formula, symmetry, case, experimental value, theory, remark, result
Ni₆CuAl, #123, (112)-oriented surface, -, RPBE, "on (112), next to Cu and Ni", "final-state energy E_FS for H₂ dissociation (adjacent fragments, RPBE) -0.85 eV"
Mg2NiIr5B2, P4/mbm, -, -, r²SCAN, -, density ρ 14.33 g cm⁻³; energy relative to competing phases -22 meV atom⁻¹; cohesive energy 6.04 eV per atom; D(E_F) 0.37 per eV per atom
CsYHgS₃, #63, (010)-oriented surface, -, "HSE06, as a correction to r2SCAN+rVV10", -, HSE06 E_vac − E_VBM at the most stable surface 3.82 eV; electron affinity χ calculated with HSE06 0.70 eV
CaZn₇Sn₈As₁₆, #82, (114)-oriented surface, -, r²SCAN, -, E_surf 0.65 J/m2
Al, Fm-3m, (111) surface, "Al (Fm-3m): mean surface energy = 1.1 J/m² (300 K, approximate)", r2SCAN+rVV10, -, E_surf 1.09 J/m2
Ca7TiSn4Se16, C2/m, -, -, HSEsol, -, density ρ 4.55 g cm⁻³; energy relative to competing phases 64 meV atom⁻¹
NdAuIn, #189, -, -, GGA-PBEsol, -, shear modulus 29 GPa; Young modulus 79 GPa
RbGdPdO₃, #12, -, -, r2SCAN+rVV10, -, maximum local magnetic moment 6.85 Bohr magnetons; volume magnetization μ_0M 0.00 T; FM stabilisation energy against the most favourable competing order -2 meV per magnetic atom
Sr₂La₂MgTi₃O₁₂, #1, (001)-oriented surface, -, r²SCAN, -, E_surf 1.29 J/m2
LaAu₂, #74, (121)-oriented surface, -, GGA-PBEsol, -, E_surf 0.89 J/m2
Ca₆Pt₅, #12, (001)-oriented surface, -, r²SCAN, -, E_surf 0.76 J/m2
Li₂Rh₂C, #123, -, -, r²SCAN, -, density ρ 6.05 g cm⁻³; energy relative to competing phases -38 meV atom⁻¹; cohesive energy 4.51 eV per atom; D(E_F) 0.39 per eV per atom
Cu₂BeSiSe₄, #82, -, -, r²SCAN, -, shear modulus 39 GPa; Young modulus 99 GPa
CaCdSb2, Pnma, -, -, r2SCAN+rVV10, -, computed bandgap 0.00 eV
TbPd2Ge2, I4/mmm, -, -, r²SCAN, -, density ρ 9.43 g cm⁻³; energy relative to competing phases -28 meV atom⁻¹; D(E_F) 0.46 per eV per atom
SbTe₂Se₆, #12, -, -, r2SCAN+D4, -, interlayer sliding barrier 1.47 meV/Å^2; sliding energy barrier (higher value if there are two interlayer gaps) 1.47 meV/Å^2